Within r2SCAN, α-Ga2O3 (R-3c) containing 2.6×10²¹ cm⁻³ substitutional Si on Ga sites (6.25% site fraction) (neutral dopants in a periodic supercell, undoped r2SCAN lattice parameters) (remark: the same calculation in HSE06 missed its lab check) is found to have a SOC-induced change in the optical effective mass (undoped host, rigid-band approximation, same electron concentration) of 0.0 %.
MgZnO2:H (Pmc2₁, No. 26) with H substituting for 1.56% of the O (6.6×10²⁰ cm⁻³) (ordered alloy, periodic array of neutral dopants, site beside 2 Mg and 2 Zn, at the undoped r2SCAN lattice, site symmetry m) was studied in r2SCAN (remark: the same calculation in HSE06 missed its lab check; another form is close in energy, and other methods may prefer it), where its SOC-induced change in the optical effective mass (undoped host, rigid-band approximation, same electron concentration) equals 0.0 %.